Computed values

CaSc2Ni3 intermetallic (#123) / DFT (PBEsol) / elastic stiffness coefficient c33: 140.6 GPa / elastic stiffness coefficient c44: 36.41 GPa / Poisson's ratio from the Hill-averaged bulk and shear moduli: 0.316 / isotropic aggregate VP: 5.107 km s⁻¹ / transverse sound velocity vt of the polycrystalline aggregate: 2.650 km s⁻¹ / Debye characteristic temperature from elastic data: 347.1 K
RuIn3 (P42/mnm), -2.4% biaxial strain in the (110) plane / DFT (PBEsol) / calculated E_gap: 0.00 eV